Computed values

crystal  symmetry  system  theory  remark  E_f [eV/atom]
Rb₄K₄Ag₄As₃P  Cm, #8  -  GAM  doubtful: it includes the strain energy of another functional's geometry  -0.18
intermetallic Pd₈Cu₂In  C2/m, #12  -  r²SCAN+rVV10  doubtful: it includes the strain energy of another functional's geometry  -0.23
intermetallic Mg₃Ga  Cmcm, #63  -  GGA-PBEsol  -  -0.11
intermetallic RuIr₂Co₉  P-6m2, #187  -  GGA-PBEsol  -  0.09
titanium niobium carbide (TiNbC)  R3m, #160  -  optPBE-vdW  doubtful: it includes the strain energy of another functional's geometry  -0.60
zirconium gallium oxide (Zr₃GaO)  Cmcm, #63  -  SevenNet-l3i5 (machine-learned potential)  doubtful: it relaxed to a cell whose proportions differ from the given one's by over 8%  -1.30
Sn₃Ge₂S₂Se₈  Cm, #8  -  r²SCAN+D3(BJ)  -  -0.34
magnesium vanadium germanide (MgVGe)  P4/nmm, #129  -  HSE  doubtful: it includes the strain energy of another functional's geometry  -0.31
Ga₂SeS  R3m, #160  two-dimensional (2D) nanosheet, 1 layer thick  r²SCAN+D3(BJ)  -  -0.69
La2Ni  C2/m  -  BLYP  doubtful: it includes the strain energy of another functional's geometry  -0.18
RbSn2Cl5  I4/mcm  -  MACE-MPA-0 (machine-learned potential)  -  -1.40
intermetallic CrPt₅  Cm, #8  -  PET-OMat-S (machine-learned potential)  -  -0.10
intermetallic Ni₁₂In₂AlGa  I4/mmm, #139  -  BEEF-vdW  doubtful: it includes the strain energy of another functional's geometry  -0.18
TaVWSi6  Fmm2  -  HSE  doubtful: it includes the strain energy of another functional's geometry  -0.41
intermetallic FeCoPt₂  Pmmm, #47  -  GGA-PBEsol  -  -0.14
titanium nitride (Ti₆N)  P-31m, #162  -  PET-OMat-S (machine-learned potential)  -  -0.57
AgPS  Pnma  -  GGA-PBEsol  -  -0.12
Li₂TeF₆  P-31m, #162  -  GGA-PBEsol  -  -2.48
Ti₃SiC  Pnma, #62  -  GGA-PBEsol  -  -0.89
intermetallic Sc₅Ir₄In  P4/mmm, #123  -  vdW-DF3-opt1  -  -0.96
intermetallic La₃Ag₂Al₄  C2/m, #12  -  GGA-PBEsol  -  -0.41
copper vanadium sulfide (Cu₂VS₄)  P-42m, #111  two-dimensional (2D) nanosheet, 1 layer thick  r²SCAN+D3(BJ)  -  -0.54
HfZrN₂O  I4mm, #107  -  r²SCAN  -  -2.39
Hf₇ZrV₆Fe₆W₄  R3m, #160  -  GGA-PBEsol  -  -0.17
WMoGe4  Cmmm  -  r²SCAN+SOC  -  0.02
Al₂AsSb  Pm, #6  -  WC  doubtful: it includes the strain energy of another functional's geometry  -0.26
In4Sb3AsSn4S4  R3m  -  r²SCAN  -  -0.27
intermetallic Rh₆SnPb  Cmmm, #65  -  LDA  doubtful: it includes the strain energy of another functional's geometry  -0.08
intermetallic Ni₆Au₂Sn₇Pb₅  Pm, #6  -  vdW-DF2  doubtful: it includes the strain energy of another functional's geometry  0.12
sodium chromium selenide (NaCrSe₂)  R3m, #160  -  SevenNet-0 (machine-learned potential)  -  -0.83
HfTiIr2Ni4Ge4  I4mm  -  optPBE-vdW  -  -0.35
intermetallic MoIr  P4/mmm, #123  -  r²SCAN+D3(BJ)-ATM  -  -0.31